Computed values

Compound; System; Method; Remark; Result
RuH₂⁻ + CO⁺ ion-pair channel of gas-phase RuH₂(CO) under electron impact; -; B2GP-PLYP-D3(BJ)//ωB97X-D3(BJ); not checked against measurements; thermochemical reaction threshold ΔE(0 K) 15.77 eV
amorphous oxide with a metal composition of In:Ga:Zn = 2:2:1; O atom (bonded to 1 In, 1 Ga and 1 Zn at 1.83 to 2.06 Å), defect-free, quenched sample 3; r2SCAN with semicore states; "such values missed their lab check; a learned potential made the glass"; oxygen-17 quadrupolar coupling C_Q 5.81 MHz
a shorted capacitor of wurtzite AlN (0001) between Mo(110) electrodes; 12 cation planes thick, bcc Mo strained to fit the film, abrupt single-domain model, planes counted from the interface that the polarization points away from; r2SCAN+rVV10; not checked against measurements; "DOS at the Fermi level in cation layer 7 8.2e-07 per eV per cation; DOS at the Fermi level in cation layer 8 4.9e-06 per eV per cation; DOS at the Fermi level in cation layer 9 5.4e-05 per eV per cation; DOS at the Fermi level in cation layer 10 0.00049 per eV per cation; DOS at the Fermi level in cation layer 11 0.0040 per eV per cation; DOS at the Fermi level in cation layer 12 0.024 per eV per cation"
amorphous In-Ga oxide (In:Ga = 3:1); "O atom (bonded to 1 In and 2 Ga; 2.91 Å from the defect) at an O vacancy holding one H (charge -1; as H on metal; the missing O was bonded to 4 In; nearest metals Ga at 1.6 Å, In at 2.2 Å, In at 2.3 Å, In at 2.6 Å and In at 3.7 Å)"; r²SCAN; "not checked against measurements; a learned potential made the glass; it may ionize in a larger cell; metals trap two of the electrons, and in HSE06 such forms are almost never as stable as charge +1; without the cell's charged background, about 0.2 eV higher per unit of positive charge; with the core hole its sign may differ"; "O 1s BE shift (initial state only) vs. mean O BE of the defect-free film -0.33 eV; initial-state O 1s core-level shift (CLS) from the same atom's binding energy in the pristine structure -0.13 eV"
oxygen-deficient Al-doped rutile TiO₂ (2 Ti-site Al and 1 O vacancy in 8 f.u.); lowest arrangement found, (110) film clamped to the lattice of MoO2, space group P1; r2SCAN+rVV10; not checked against measurements; "normalized projection of the VBM onto O atoms 0.95; normalized projection of the VBM onto Ti atoms 0.05; Ti character of the CBM 0.86; O character of the CBM 0.12"
a vacancy of O beside a vacancy of O in the same plane in free-standing monolayer SnO; -; dielectric-dependent range-separated hybrid r2SCAN; such values missed their lab check; "(+1/0) level relative to the valence band maximum 2.34 eV; (+1/0) level's depth below the conduction band minimum 3.28 eV; defect level ε(+1/0) with respect to the vacuum level -4.71 eV; (0/−1) level relative to the valence band maximum 3.58 eV; (0/−1) level's depth below the conduction band minimum 2.04 eV; defect level ε(0/-1) with respect to the vacuum level -3.48 eV"
F-terminated α-cristobalite SiO₂(101) surface (4.9 F/nm²) after adsorption of 2.5 HF molecules per nm²; 1.63 nm² cell; r2SCAN+rVV10; a rebuilt layer, which a real surface needn't reach; "Q_Bader (mean) of added H bound to 1 O 0.64 e; mean length of the H-O bonds formed by added H with O coordination number 1 0.966 Å"
Si (Fd-3m) with In on 1.56% of the Si sites (7.7×10²⁰ cm⁻³); periodic array of neutral dopants, at the undoped r2SCAN lattice; r²SCAN; not checked against measurements; spin–orbit coupling (SOC) contribution to the depth of EF below the valence band top for the pure host with rigid bands at the same hole density 0.015 eV